tetragonal LaMg2AuSn intermetallic (I4mm)
functional: r2SCAN
reflectivity at 450 nm: 55 %
reflectivity at 550 nm: 52 %
reflectivity at 633 nm: 61 %
reflectivity at 650 nm: 62 %

tetragonal Rb2CrCl4 (rubidium chromium chloride) (I4/mmm)
functional: r2SCAN+U+rVV10
reflectivity at 450 nm: 6 %
reflectivity at 550 nm: 4 %
reflectivity at 633 nm: 3 %
reflectivity at 650 nm: 3 %

orthorhombic SrSnSb (strontium tin antimonide) (Cmcm)
functional: r2SCAN+rVV10
reflectivity at 450 nm: 45 %
reflectivity at 550 nm: 37 %
reflectivity at 633 nm: 33 %
reflectivity at 650 nm: 32 %

tetragonal YNiSi3 (yttrium nickel silicide) (I4mm)
functional: r2SCAN
reflectivity at 450 nm: 58 %
reflectivity at 550 nm: 57 %
reflectivity at 633 nm: 57 %
reflectivity at 650 nm: 57 %

monoclinic RhAu2Zn6 intermetallic (C2/m)
functional: r2SCAN
reflectivity at 450 nm: 60 %
reflectivity at 550 nm: 57 %
reflectivity at 633 nm: 57 %
reflectivity at 650 nm: 58 %

Ni2AgZn3 (P4/mmm)
functional: r2SCAN
reflectivity at 450 nm: 39 %
reflectivity at 550 nm: 54 %
reflectivity at 633 nm: 66 %
reflectivity at 650 nm: 67 %

triclinic Zn2In3Ga4 intermetallic (P-1)
functional: r2SCAN
reflectivity at 450 nm: 83 %
reflectivity at 550 nm: 81 %
reflectivity at 633 nm: 78 %
reflectivity at 650 nm: 78 %

monoclinic Sc6Sb3As2Te (C2/m)
functional: r2SCAN
reflectivity at 450 nm: 44 %
reflectivity at 550 nm: 39 %
reflectivity at 633 nm: 40 %
reflectivity at 650 nm: 41 %